First-principles data

Task: estimate the r²SCAN+D3(BJ)-ATM result for the neutral Al<sub>Ag</sub> defect (site 3 of 3) in Ag<sub>5</sub>Al in P4/mmm, No. 123 (silver-rich, 24 atoms/cell).
Answer: formation energy E<sub>f</sub> -0.09 eV

Q: What does PET-OMat-S (machine-learned potential) give for Mn<sub>4</sub>Ir<sub>3</sub>PtSn<sub>4</sub> in P-43m, No. 215 (remark: not the ground state)?
A: The S-wave velocity of the polycrystalline material is 1.474 km s⁻¹ and the Debye temperature derived from elastic moduli is 184.6 K.

Q: What does DFT-r2SCAN give for a neutral Sc vacancy in ScZn2 in P-62m (27-atom cell)?
A: The average DOS within approximately ±0.4 eV of the Fermi level is 0.573 states/eV per atom.

Task: estimate the rev-vdW-DF2 result for SbAs<sub>3</sub>Se<sub>8</sub> in Cm, No. 8.
Answer: ΔH<sub>f</sub> -0.11 eV/atom

Q: What does DFT-PBEsol give for a (1 0 0) slab of Rh<sub>3</sub>Pt in I4/mmm, No. 139 (slab thickness = 9.5 Å)?
A: The work function φ is 5.33 eV.

Task: estimate the DFT-r2SCAN result for the neutral V<sub>Zn</sub> defect (site 5 of 5) in Cd<sub>5</sub>Zn<sub>5</sub>S<sub>8</sub>Se<sub>2</sub> in Cm, No. 8 (40-atom supercell, elemental reference states).
Answer: formation energy E<sub>f</sub> 4.47 eV

Task: estimate the DFT-HSE06 result for a (1 0 1) slab of HfTa<sub>2</sub>Al<sub>2</sub> in P4/mbm, No. 127 (slab thickness = 10.8 Å).
Answer: work function φ 3.88 eV

Q: What does PET-MAD-S 1.6+D3(BJ) (machine-learned potential) give for Ga2TeS in P2/m?
A: The ΔH<sub>f</sub> is -0.61 eV/atom.

Task: estimate the DFT-r2SCAN result for the neutral Mg<sub>Cd</sub> defect in MgCdZn<sub>2</sub>O<sub>4</sub> in Cmmm, No. 65 (32-atom supercell, elemental reference states) (remark: doubtful).
Answer: formation energy E<sub>f</sub> -3.64 eV

Q: What does MACE-MPA-0+D3(BJ) (machine-learned potential) give for the neutral V<sub>O</sub> defect in KHO in P2<sub>1</sub>/c, No. 14 (24-atom supercell, elemental reference states)?
A: The formation energy E<sub>f</sub> is 4.27 eV.

Q: What does WC give for a (0 1 0) slab of AgCuNiSn in Ama2, No. 40 (slab thickness = 13.4 Å) (remark: doubtful: it includes the strain energy of another functional's geometry)?
A: The surface energy per unit area is 0.99 J m-2.

Q: What does EV93 give for a (0 1 0) slab of roterbärite (CuPdBiSe<sub>3</sub>) (slab thickness = 11.9 Å)?
A: The ionization potential (IP) is 4.69 eV.

Q: What does DFT-PBEsol give for the Nb<sub>Ti</sub> defect in Ti<sub>2</sub>In<sub>5</sub> in P4/mbm, No. 127 (1 of 8 replaced)?
A: The average DOS within approximately ±0.4 eV of the Fermi level is 0.622 states/eV per atom.

Q: What does DFT-HSE06 give for a (11-20) slab of ScInSe<sub>2</sub> in R-3m, No. 166 (slab thickness = 5.8 Å)?
A: The average nearest-neighbor distance is 2.752 Å, the film thickness measured between the outermost atomic centers is 4.413 Å and the shortest interatomic distance is 2.543 Å.

Q: What does DFT-PBEsol give for CaSc<sub>4</sub>Ni<sub>5</sub> in P4/mmm, No. 123?
A: The average volume per atom is 16.0 A^3/atom.

Task: estimate the DFT-r2SCAN result for the (110) surface of Ba2MgSO6 in Fm-3m (5.5 Å film).
Answer: surface energy per unit area 1.09 J m-2

Q: What does DFT-PBEsol give for a (1 0 0) slab of Pd<sub>8</sub>Al<sub>2</sub>Sb in C2/m, No. 12 (slab thickness = 13.2 Å)?
A: The work function φ is 4.58 eV.

Task: estimate the DFT-r2SCAN result for the neutral Vac<sub>S</sub> defect (next to 1 Mo and 2 Nb) in a sheet of VMoNbS<sub>6</sub> (27-atom host supercell) (remark: doubtful).
Answer: ionization potential (IP) 6.08 eV

Q: What does r²SCAN+SOC give for a (1 0 0) slab of Cd<sub>3</sub>Zn<sub>3</sub>S<sub>4</sub>Se<sub>2</sub> in C2, No. 5 (slab thickness = 12.1 Å)?
A: The ionization potential (IP) is 6.13 eV.

Task: estimate the DFT-PBEsol result for a film with its surfaces parallel to the (11-20) planes of RhPd (roughly 10 Å in thickness, outermost Pd sites occupied by Li).
Answer: work function φ 3.92 eV

Q: What does DFT-PBEsol give for the Fe<sub>Mo</sub> defect (site 3 of 4) in Hf<sub>2</sub>Mo<sub>2</sub>C<sub>3</sub>Si in P3m1, No. 156 (Fe doping level: 8.33%)?
A: The average DOS within approximately ±0.4 eV of the Fermi level is 0.407 states/eV per atom.

Q: What does DFT-r2SCAN give for tetragonal WO<sub>3</sub> in P4/nmm, No. 129?
A: The lattice parameter along the a axis is 5.300 Å and the length of lattice vector c is 3.970 Å.
In experiments on it, a = 5.25, c = 3.915 Å (tetragonal, above 700 °C).

Q: What does DFT (LDA) give for a (1 1 0) slab of K<sub>2</sub>PdF<sub>4</sub> in C2/m, No. 12 (slab thickness = 5.0 Å)?
A: The CBM depth below vacuum is 2.60 eV.

Q: What does r²SCAN+SOC give for a (0 1 0) slab of Mn<sub>2</sub>Rh<sub>3</sub>Si in Cmmm, No. 65 (slab thickness = 6.3 Å)?
A: The computed electronic band gap is 0.00 eV.